Calculated properties

1. Al2FeMnCr2 (P4mm): r²SCAN C11 140 GPa, C12 55.0 GPa, C13 93.7 GPa, C33 133 GPa, C44 129 GPa, C66 116 GPa
2. CrW6V (Cmmm): r²SCAN C44 164 GPa, C55 131 GPa, C66 130 GPa
3. Tc2CuO8 (P-1): r2SCAN+rVV10 C24 -5.6 GPa, C25 -1.2 GPa, C26 0.7 GPa, C34 1.8 GPa, C35 5.1 GPa, C36 6.6 GPa
4. C15b Ni4MgLa: r²SCAN C11 168 GPa, C12 92.7 GPa, C44 56.4 GPa
5. Zr3Hf2MgN6 (C2/m): r²SCAN C46 24.6 GPa
6. CaBi2O4 (C2/m): r²SCAN C44 39.2 GPa, C55 33.2 GPa, C66 17.1 GPa, C15 -5.5 GPa, C25 -0.7 GPa, C35 -19.5 GPa
7. U3Na9Si4O20F2 (P2/m): r2SCAN+U C44 25.3 GPa, C55 30.9 GPa, C66 38.7 GPa, C15 -2.6 GPa, C25 1.5 GPa, C35 -0.4 GPa
8. FeTaB3 (Cmcm): r²SCAN C11 472 GPa, C12 135 GPa, C13 153 GPa, C22 562 GPa, C23 102 GPa, C33 614 GPa